compound  symmetry  functional  remark  result
Al3IrTa2  P63/mmc  SevenNet-l3i5 (machine-learned potential)  -  volume 15.6 Å³/atom
MgPb4SeTe4  C2/m  DFT (PBEsol)  -  electron effective mass 0.18 mₑ
Sr4SeTeS2  Cmmm  HSE06 hybrid DFT  -  density 4.172 g cm⁻³; mean nearest-neighbour distance 3.107 Å; unit cell dimension a 8.880 Å; b-axis lattice constant 12.56 Å; unit cell dimension c 4.435 Å; average nearest-neighbor distance around Te (CN = 6) 3.200 Å
Ga3Mg2Pd  Pmm2  WC  doubtful: it includes the strain energy of another functional's geometry  formation enthalpy -0.36 eV/atom